Task: estimate the strained cells' stresses (r2SCAN) result for Cu<sub>2</sub>SiTe<sub>3</sub> (space group Cc, #9) (temperature: 600, bands: hse06, carriers: electrons, doping: 19).
Answer: longitudinal modulus, as AMSET was given it 96 GPa

Task: estimate the strained cells' stresses (r2SCAN+rVV10) result for MgCd<sub>4</sub>Te<sub>5</sub> (space group I-4m2, #119).
Answer: longitudinal modulus, as AMSET was given it 59 GPa

Task: estimate the strained cells' stresses (r2SCAN) result for K<sub>2</sub>InGaSn<sub>4</sub> (space group Cc, #9) (temperature: 600, bands: hse06, carriers: holes, doping: 19).
Answer: longitudinal modulus, as AMSET was given it 72 GPa

Task: estimate the strained cells' stresses (r2SCAN) result for BaMg<sub>4</sub>SnSb<sub>2</sub> (space group R-3m, #166) (temperature: 900, bands: hse06, carriers: electrons, doping: 19).
Answer: longitudinal modulus, as AMSET was given it 82 GPa

Task: estimate the strained cells' stresses (r2SCAN+rVV10) result for LiInSb<sub>4</sub> (space group F222, #22) (temperature: 600, bands: hse06, carriers: electrons, doping: 19).
Answer: longitudinal modulus, as AMSET was given it 42 GPa

Task: estimate the strained cells' stresses (r2SCAN) result for Cu<sub>2</sub>ZnSiSe<sub>3</sub>S (space group Cm, #8).
Answer: longitudinal modulus, as AMSET was given it 120 GPa

Task: estimate the strained cells' stresses (r2SCAN+rVV10) result for MgGa<sub>2</sub>SnAs<sub>4</sub> (space group I-42m, #121).
Answer: longitudinal modulus, as AMSET was given it 108 GPa

Task: estimate the strained cells' stresses (r2SCAN+rVV10) result for KIn<sub>3</sub>Se<sub>4</sub> (space group I422, #97) (temperature: 600, bands: hse06, carriers: electrons, doping: 19).
Answer: longitudinal modulus, as AMSET was given it 49 GPa

Task: estimate the strained cells' stresses (r2SCAN) result for WMoO6 (space group R3) (temperature: 900, bands: hse06, carriers: electrons, doping: 19).
Answer: longitudinal modulus, as AMSET was given it 71 GPa

Q: What does strained cells' stresses (r2SCAN) give for Ba<sub>2</sub>ZnTeO<sub>6</sub> (space group Fm-3m, #225) (temperature: 300, bands: hse06, carriers: electrons, doping: 19)?
A: The longitudinal modulus, as AMSET was given it is 213 GPa.

Q: What does strained cells' stresses (r2SCAN) give for Ag<sub>3</sub>Sn<sub>5</sub>P<sub>6</sub> (space group I-43m, #217) (temperature: 900, bands: hse06, carriers: electrons, doping: 19)?
A: The longitudinal modulus, as AMSET was given it is 99 GPa.

Q: What does strained cells' stresses (r2SCAN+rVV10) give for MgPo (magnesium polonide) (space group P6<sub>3</sub>/mmc, #194) (temperature: 900, bands: hse06, carriers: electrons, doping: 19)?
A: The longitudinal modulus, as AMSET was given it is 77 GPa.